4H-silicon carbide, Cl<sub>C</sub>-N<sub>C</sub> associate, 4H polytype, charge -1, spin 1/2, on the hexagonal site of C and the hexagonal site of C, about C1 symmetry, nucleus: Si with 4 C at 1.88 to 1.90 Å, 2.68 Å from the atom with the most spin / HSE06 / net spin on the atom (in its Voronoi cell) 0.062 electrons / net s spin on the atom (in its PAW sphere) 0.002 electrons / net p spin on the atom (in its PAW sphere) 0.003 electrons / net d spin on the atom (in its PAW sphere) 0.015 electrons
monoclinic hafnium oxide, Ba<sub>Hf</sub>-F<sub>O</sub> associate, charge 0, spin 1/2, on the O site with 3 Hf at a mean 2.08 Å, about C1 symmetry, nucleus: F with 2 Hf at 2.06 to 2.19 Å and 1 Ba at 2.40 Å, part of the defect, 4.95 Å from the atom with the most spin / r²SCAN on HSE06 geometries (remark: this charge is never the stable one) / net spin on the atom (in its Voronoi cell) 0.000 electrons